We ran HSE06 on a complex of La on the Al site and La on the Al site (La_{Al}–La_{Al}) in sapphire (aluminium oxide) (charge +1, spin 1/2, about C1 symmetry, nucleus: La with 10 O at 2.11 to 3.05 Å, part of the defect, 2.64 Å from the atom with the most spin) (remark: the isotropic part lacks core polarization) and found that its isotropic hyperfine constant a_iso of ¹³⁹La is -28.4 MHz and its b(¹³⁹La) (A∥ = a_iso + 2b) is 4.98 MHz.

When a complex of F on the O site and a missing O atom (F_{O}–v_{O}) in A-type lanthanum(III) oxide (charge -1, spin 1, on the O site with 6 La at a mean 2.73 Å and the O site with 4 La at a mean 2.39 Å, about Cs symmetry, nucleus: La with 7 O at 2.32 to 2.75 Å, 6.62 Å from the atom with the most spin, mean of 2 alike) is calculated with r2SCAN on HSE06 geometries (remark: hardly checked against measurements for such a metal; the orbital term is left out, and may be large; the isotropic part lacks core polarization), the isotropic hyperfine constant a_iso of ¹³⁹La is 8.52 MHz and the b(¹³⁹La) (A∥ = a_iso + 2b) is -0.15 MHz.

We ran r2SCAN on HSE06 geometries on F on O's site next to La on Zr's site in ZrSiO4 (I41/amd) (charge -1, spin 1/2, about Cs symmetry, nucleus: La with 7 O at 2.31 to 2.48 Å and 1 F at 2.54 Å, part of the defect, 3.78 Å from the atom with the most spin) (remark: hardly checked against measurements for such a metal; this charge is never the stable one; the isotropic part lacks core polarization) and found that its isotropic hyperfine constant a_iso of ¹³⁹La is -0.42 MHz and its b(¹³⁹La) (A∥ = a_iso + 2b) is 0.17 MHz.